Compound & Method & Remark & Maximum possible log10 k∞ at 200 °C, k∞ in s⁻¹ & Maximum possible log10 k∞ at 300 °C, k∞ in s⁻¹ & Maximum possible log10 k∞ at 400 °C, k∞ in s⁻¹ \\
\hline
gas-phase reaction InH2(NCO) → InH2 + NCO & a collision-limit estimate on CCSD(T)//PBE0-D3(BJ) & not checked against measurements & -26.3 & -18.7 & -13.3 \\